DFT results

crystal & space group & system & lab value & functional & result \\
\hline
MgO & F-43m & - & MgO (Fm-3m): band gap = 7.8 eV (direct) & HSE06 & calculated band gap 5.24 eV \\
Ga2InN3 & R3 & -0.8% uniaxial strain along [0001] & - & PET-OMat-S (machine-learned potential) & volume 13.1 Å³ per atom \\